r2SCAN ΔSCF on r2SCAN+rVV10 geometries run on bare Mo(110), C atom (bonded to 3 H and C) of intact adsorbed acetylacetone (enol), coverage 0.89 per nm² (remark: its lab check passed, but had no case like this) finished: core-level C 1s binding energy (from the Fermi level, calibrated to one measured line) = 285.03 eV
r2SCAN ΔSCF on r2SCAN+rVV10 geometries run on gaseous tetraethoxotitanium (Ti(OEt)4), C atom (bonded to 3 H and C; one of 4 alike), free molecule finished: core-level C 1s binding energy (from the vacuum level, calibrated to one measured line) = 290.40 eV, core-level C 1s binding-energy shift (relative to C bonded to 4 H in gaseous CH4) = -0.44 eV, initial-state part of the C 1s shift (relative to C bonded to 4 H in gaseous CH4) = 0.33 eV, final-state (screening) part of the C 1s shift (relative to C bonded to 4 H in gaseous CH4) = -0.77 eV
r2SCAN ΔSCF on r2SCAN+rVV10 geometries run on H–Si(111) (one Si–H bond per top-layer atom), C atom (in C2H5O2; bonded to 3 H and C) of reacted acetic acid (turned into C2H5O2 (with H from the slab, on Si)), areal coverage of 0.87 per square nanometer (remark: other products may be lower) finished: core-level C 1s binding energy (from the vacuum level of the adsorbate-free surface, calibrated to one measured line) = 290.05 eV
HSE06 ΔSCF on r2SCAN+rVV10 geometries run on SiO2 (amorphous, dried, strained and exposed Si, free OH: 1.4/nm²), C atom (bonded to H, N and C) of intact adsorbed pyrrole, areal coverage of 0.69 per square nanometer (remark: its lab check passed, but had no case like this; one small patch, and a learned potential made the glass; the surface is metastable, as it has a lower form; less sure, as electrons probably drifted into a level that the hole pulls down) finished: core-level C 1s binding energy (from the vacuum level of the adsorbate-free surface, calibrated to one measured line) = 292.87 eV